Simulation summary

DFT (r2SCAN) run on Zr4CN2O (space group P2/m) finished: density of states within about 0.2 eV of the Fermi energy = 0.283 states/eV per atom
PET-OMAD-S (machine-learned potential) run on tetragonal Ba4PTe2I (space group I4/mmm) finished: lowest zone-center optical phonon frequency (negative if imaginary) = 29.98 cm^-1
DFT (r2SCAN) run on cubic Ti5Cu3 (space group Im-3m) finished: D_calc = 6.043 g/cm^3, average nearest-neighbor distance = 2.677 Å, length of lattice vector a = 6.182 Å, mean distance between the copper site and the 8 closest atoms = 2.677 Å
PET-OMat-S+D3(BJ) (machine-learned potential) run on BeMg3SeTeS2 (space group Cm), -0.8% uniaxial strain along [010] finished: volume per atom = 23.0 Å^3/atom